Computed values

[HSE06] Mg2InSbN4 [Pmn2_1]: calculated E_gap = 2.3 eV
[HSE06 with spin-orbit coupling] BiInO2 [P63/mmc]: calculated E_gap = 0.0 eV
[HSE06] Cu2Mo3Se4 [P-1]: calculated E_gap = 0.0 eV
[DD-RSH-CAM with spin-orbit coupling] BaAg2Te2 [Pnma]: calculated E_gap = 1.6 eV